Crystal, Space group, System, Method, Remark, Result
Si, Fd3̄m, "cadmium replacing silicon at the Frank partial dislocation bordering an inserted extra plane, Burgers vector 1/3⟨111⟩, line along ⟨110⟩, fault plane (111), core structure: 5/7 ring, with every atom fourfold, one defect per 15.4 Å of line", r2SCAN, not checked against measurements, "transition level above the bulk valence band (+1/0, in the bulk) 0.07 eV; transition level above the bulk valence band (0/-1, in the bulk) 0.30 eV; transition level above the bulk valence band (-1/-2, in the bulk) 0.63 eV"
InP, F4̄3m, "Ni substituting for In at the In-core 60° perfect dislocation, Burgers vector 1/2⟨110⟩, line along ⟨110⟩, glide plane (111), core structure: glide set, with a 5/7 ring and a single period, one defect per 16.7 Å of line", r2SCAN, not checked against measurements, "transition level above the bulk valence band (0/-1, at the core) 0.67 eV; transition level above the bulk valence band (0/-1, in the bulk) 0.40 eV"
ZnTe, F-43m, "interstitial Na at the perfect screw dislocation, Burgers vector 1/2⟨110⟩, line along ⟨110⟩, lowest core structure found, one defect per 17.3 Å of line", r2SCAN, not checked against measurements, "transition level above the bulk valence band (+2/+1, at the core) 0.27 eV; transition level above the bulk valence band (+1/-1, at the core) 1.09 eV"
C, Fd-3m, "interstitial Na at the 30° Shockley partial, Burgers vector 1/6⟨112⟩, line along ⟨110⟩, glide plane (111), core structure: glide set, with its core atoms paired along the line, one defect per 10.1 Å of line", r2SCAN, not checked against measurements, "transition level above the bulk valence band (+1/0, at the core) 2.81 eV; transition level above the bulk valence band (0/-1, at the core) 3.74 eV; transition level above the bulk valence band (+1/0, in the bulk) 3.20 eV; transition level above the bulk valence band (0/-1, in the bulk) 3.87 eV"
AlAs, F-43m, "Si on As's site at the Al core of the 30° Shockley partial, Burgers vector 1/6⟨112⟩, line along ⟨110⟩, glide plane (111), core structure: glide set, with its core atoms paired along the line, one defect per 16.1 Å of line", r2SCAN, not checked against measurements, "transition level above the bulk valence band (0/-1, in the bulk) 0.19 eV"
GaN, P6₃mc, "Cu interstitial at the c-screw threading dislocation, Burgers vector b = [0001], ξ ∥ [0001], most stable core structure found, defect spacing of 10.4 Å along the dislocation line", r2SCAN, not checked against measurements, "transition level above the bulk valence band (+1/-1, at the core) 1.75 eV"
AlN, P63mc, "Ni on Al's site at the threading mixed (a+c) dislocation, Burgers vector 1/3⟨11-23⟩, line along [0001], glide plane (1-100), lowest core structure found, one defect per 10.0 Å of line", r2SCAN, not checked against measurements, "transition level above the bulk valence band (0/-1, at the core) 2.08 eV; transition level above the bulk valence band (-1/-2, at the core) 2.91 eV; transition level above the bulk valence band (+1/0, in the bulk) 0.08 eV; transition level above the bulk valence band (0/-1, in the bulk) 2.02 eV; transition level above the bulk valence band (-1/-2, in the bulk) 4.18 eV"
SiC, P6₃mc, "Cu replacing Si at the C-core Frank partial of vacancy type, 4H polytype, b = 1/4[0001], u = ⟨11-20⟩, stacking-fault plane (0001), lowest-energy core model found, linear defect density 1 per 12.3 Å", r2SCAN, not checked against measurements, "transition level above the bulk valence band (+1/-1, at the core) 1.10 eV; transition level above the bulk valence band (+1/0, in the bulk) 0.01 eV; transition level above the bulk valence band (0/-1, in the bulk) 0.97 eV; transition level above the bulk valence band (-1/-2, in the bulk) 1.63 eV; transition level above the bulk valence band (-2/-3, in the bulk) 2.35 eV"
GaAs, F4̄3m, "Fe_Ga at the Ga core of the Lomer edge dislocation, Burgers vector 1/2⟨110⟩, line along ⟨110⟩, glide plane (001), core structure: 5/7 ring, one defect per 16.0 Å of line", r2SCAN, "not checked against measurements; includes the potential of a charged line, which depends on the cell; the crystal between the cell's cores is strongly sheared", "transition level above the bulk valence band (+1/0, at the core) 0.29 eV"
Ge, Fd3̄m, "Se dopant on the Ge lattice site at the Shockley partial with 90° between its line and Burgers vector, Burgers vector 1/6⟨112⟩, line along ⟨110⟩, glide plane (111), core structure: glide set, with the double-period reconstruction, one defect per 16.1 Å of line", r2SCAN, not checked against measurements, "transition level above the bulk valence band (+2/+1, in the bulk) 0.10 eV"
GaSb, F4̄3m, "Mg_Ga at the Ga core of the 30° Shockley partial dislocation, Burgers vector 1/6⟨112⟩, line along ⟨110⟩, glide plane (111), core structure: glide set, with its core atoms paired along the line, one defect per 17.3 Å of line", HSE06 on r²SCAN geometries, "not checked against measurements; includes the potential of a charged line, which depends on the cell; an electronic state is unsure", "transition level above the bulk valence band (+1/-1, at the core) 0.18 eV"
BN, F4̄3m, "B-site N at a perfect (undissociated) screw dislocation, b = 1/2⟨110⟩, ξ ∥ ⟨110⟩, lowest-energy core among those found, 10.2 Å of line per defect", HSE06 on r²SCAN geometries, not checked against measurements, "transition level above the bulk valence band (0/-1, in the bulk) 4.81 eV; transition level above the bulk valence band (-1/-2, in the bulk) 5.40 eV"